Computed values

MoCl4 adsorbed on the Mo(110) surface precovered with 7.1 × 10^14 NH/cm², cell cross-section 1.12 nm^2; rev-vdW-DF2 (remark: the layer rearranges into a higher form than its reference, and a lower one may exist; it may split as it lands; the layer has a lower arrangement that the search missed; the search may have missed a lower arrangement of the layer); net Bader charge on the adsorbate: -1.48 e; work function change on adsorption: 0.97 eV; highest harmonic wavenumber of the adsorbate: 328 cm-1
Al(CH3CH(CH2)CH3)Cl adsorbed on Al/Ni-terminated NiAl(110); rev-vdW-DF2; net Bader charge on the adsorbate: 0.29 e; work function change on adsorption (one adsorbate per 0.94 nm²): -0.16 eV; highest harmonic wavenumber of the adsorbate: 2997 cm-1